DFT results

[r2SCAN on HSE06 geometries] 3C-carborundum [F-43m, No. 216], manganese dopant on a silicon site, 3C polytype, charge -1, spin 2, about Cs symmetry, nucleus: Si with 4 C at 1.82 to 1.89 Å, 3.11 Å from the atom with the most spin, mean of 2 alike (remark: the isotropic part lacks core polarization): ²⁹Si isotropic hyperfine coupling constant = -6.50 MHz, ²⁹Si anisotropic HFCC A_aniso (A∥ = A_iso + 2A_aniso) = -0.43 MHz